DFT results

## strontium molybdenum aluminum oxide (Sr₄MoAlO₈) (space group Cmmm), neutral vacancy on the oxygen sublattice (next to 1 Al), 28-atom simulation cell
DFT-PBEsol results
remark: doubtful: differences from other cells or methods may come from unequal k-meshes, smearings or other settings
largest local spin magnetic moment μ_spin: 0.957 μB

## SrFeO₆I (space group P312)
HISS results
remark: not the ground state
largest local spin magnetic moment μ_spin: 4.240 μB

## fluorite americium(IV) oxide
MS-PBEl results
largest local spin magnetic moment μ_spin: 5.294 μB

## magnesium manganese indium sulfide (MgMnIn₄S₈) (space group R3m), antimony incorporated on the sulfur sublattice (next to 3 In and 1 Mg), 1 out of 16
DFT-r2SCAN results
remark: not the ground state
largest local spin magnetic moment μ_spin: 4.497 μB

## LuYO4, (010) film, about 7 Å thick (on the ordered crystal's own axes), with Dy for the outermost Lu
DFT-HSE06 results
largest local spin magnetic moment μ_spin: 4.908 μB

## silver thallium chromium chloride (AgTl₂CrCl₆) (space group C2/m)
HLE17 results
largest local spin magnetic moment μ_spin: 3.224 μB

## manganese gallium aluminum oxide (MnGaAlO₄) (space group Cmcm)
DFT-r2SCAN results
remark: not the ground state
largest local spin magnetic moment μ_spin: 4.417 μB

## Ba₂TbSbO₆ (space group Fm-3m), (110) face, slab thickness = 6.0 Å
PBEsol+SOC results
largest local spin magnetic moment μ_spin: 5.699 μB
maximum absolute m_orb over all atomic sites: 1.323 μB

## sodium actinium yttrium sulfide (Na₂AcYS₄) (space group P2/m), phosphorus incorporated on the sulfur sublattice (next to 2 Ac, 3 Na and 1 Y), 1 out of 16
r2SCAN+D3(BJ)-ATM results
remark: doubtful: differences from other cells or methods may come from unequal k-meshes, smearings or other settings
largest local spin magnetic moment μ_spin: 0.592 μB

## cerium bromide (Ce₂Br₅) (space group P2₁/m)
DFT-HSE06 results
largest local spin magnetic moment μ_spin: 1.166 μB

## Co₆BSi₂ (space group P-62m)
DFT-HSE06 results
largest local spin magnetic moment μ_spin: 1.617 μB

## LiHAlPO₅ (space group P-1), neutral vacancy on the aluminum sublattice (site 1 of 2), 36-atom simulation cell
HSE12s results
remark: doubtful: differences from other cells or methods may come from unequal k-meshes, smearings or other settings
largest local spin magnetic moment μ_spin: 0.423 μB

## trirutile-type nickel tantalate, (100) face, slab thickness = 9.5 Å
DFT-PBEsol results
largest local spin magnetic moment μ_spin: 1.540 μB

## chromous bromide (CrBr₂) (space group P4₂/mnm)
HISS results
largest local spin magnetic moment μ_spin: 3.737 μB

## Ir3Co4 (space group R-3m), (11-20) surface, 6.6 Å film
DFT-PBEsol results
largest local spin magnetic moment μ_spin: 1.889 μB

## MnCl₂Br₂ (space group P-1)
DFT (LDA) results
largest local spin magnetic moment μ_spin: 3.103 μB

## Ba₂Fe₂OSe₂F₂ (space group I4/mmm), (100) face, slab thickness = 4.1 Å
DFT-PBEsol results
largest local spin magnetic moment μ_spin: 3.199 μB

## iron bismuth tin oxide (FeBi₂SnO₆) (space group P2₁/c), (010) face, slab thickness = 12.0 Å
HSE12s results
largest local spin magnetic moment μ_spin: 3.594 μB

## WVS₃Se (space group P3m1), neutral vacancy on the vanadium sublattice (next to 3 S and 3 Se), 36-atom simulation cell
DFT-r2SCAN results
largest local spin magnetic moment μ_spin: 0.939 μB

## cobalt vanadium oxide (CoVO₄) (space group Cmcm), (110) face, slab thickness = 13.5 Å
DFT-HSE06 results
largest local spin magnetic moment μ_spin: 0.697 μB

## copper manganese vanadium oxide (CuMnVO₄) (space group Cmcm)
DFT-PBEsol results
remark: not the ground state
largest local spin magnetic moment μ_spin: 3.846 μB

## vanadium(III) oxyfluoride (VOF) (space group Pnma)
DFT-HSE06 results
largest local spin magnetic moment μ_spin: 1.701 μB

## InSiTe₃, neutral vacancy on the indium sublattice in a sheet, 30-atom simulation cell
SCAN+rVV10 results
largest local spin magnetic moment μ_spin: 0.199 μB

## YZrCo2 (space group P4/mmm), (110) surface, 6.8 Å film
HSE12s results
remark: doubtful
largest local spin magnetic moment μ_spin: 1.822 μB